Formula	Symmetry	Case	Theory	Unit-cell parameter a [angstrom]	c-axis length [angstrom]	Average bond length at the dopant site (4 nearest neighbors) [angstrom]	per-atom volume change ΔV/V0 [%]
cobalt nickel silicide (Co2Ni3Si10)	#139	aluminum substitutional on silicon (site 3 of 3), 2.5% Al doping	r2SCAN	3.781	26.68	2.363	0.282